Simulation summary

Q: What does r2SCAN+rVV10 give for KEuPO4 in P21/m (remark: the magnetic order is undecided)?
A: The largest atom-resolved magnetic moment is 6.75 Bohr magnetons, the magnetization is 0.75 T and the E(lowest non-FM order) − E(FM) is 0.0 meV per magnetic atom.

Task: estimate the r2SCAN+U result for monoclinic VCrF4 in P21/c, No. 14.
Answer: calculated minimum direct band gap 1.81 eV